compound	space group	case	functional	remark	surface energy γ [J m⁻²]
Al5P3As2	C2	(1 0 0)-oriented surface, thickness t = 17.6 Å	HISS	doubtful: it includes the strain energy of another functional's geometry	1.7